Calculated properties

Compound, Space group, Case, Method, Remark, Result
Ba2CrS4, Pnma, -, r2SCAN+rVV10 and HSE06, -, frequency of the most intense IR-active phonon 449 cm^-1; I_IR of the strongest band 703 km/mol; total IR intensity 2683 km/mol; frequency of the highest polar LO mode 487 cm^-1
MoPd4, I4/m, -, DFT (r2SCAN), -, electron–phonon coupling constant λ 0.37; relative contribution of the three lowest phonon branches to λ 25 %; superconducting T_c 0.17 K; superconducting critical temperature T_c (anisotropic calculation) 0.19 K; McMillan superconducting critical temperature 0.19 K; Allen–Dynes T_c 0.19 K
KCdSb, P4/nmm, holes, HSE06+SOC, -, 900 K Seebeck coefficient when doped to 1e+18 carriers per cubic centimeter -66 uV/K; 900 K Seebeck coefficient when doped to 1e+19 carriers per cubic centimeter -30 uV/K; 900 K Seebeck coefficient when doped to 1e+20 carriers per cubic centimeter 158 uV/K; 900 K Seebeck coefficient when doped to 1e+21 carriers per cubic centimeter 86 uV/K
RaPbSi2O6, Cmcm, -, DFT (r2SCAN), without LO-TO splitting, highest optical phonon frequency at Γ 1119 cm^-1
KInTe2, I4/mcm, free carriers (electrons), r2SCAN+SOC, -, 900 K Seebeck coefficient when doped to 1e+18 carriers per cubic centimeter -557 uV/K; 900 K Seebeck coefficient when doped to 1e+19 carriers per cubic centimeter -366 uV/K; 900 K Seebeck coefficient when doped to 1e+20 carriers per cubic centimeter -209 uV/K; 900 K Seebeck coefficient when doped to 1e+21 carriers per cubic centimeter -96 uV/K
C4H8Cl2NpO3, C2/c, -, hybrid DFT (HSE06), -, ε_∞ 2.82; index of refraction (n) 1.68; optical anisotropy Δn 0.190; electronic zero-frequency reflectivity R(0) 0.064; high-frequency polarizability α_∞ 19.2 Å³ per formula unit
TbCd3, P63/mmc, -, DFT (r2SCAN), -, ρ (I ∥ a) at 300 K 30 uOhm cm; resistivity ρ_c at T = 300 K 25 uOhm cm
Sr4Al6MoO16, I-4m2, -, DFT (r2SCAN), -, maximum clamped-ion Pockels coefficient 0.46 pm/V